[PBEsol] NiAs-type CrTe (10-10) (P63/mmc), film thickness 14.0 Å: net spin moment = 1.85 μB per atom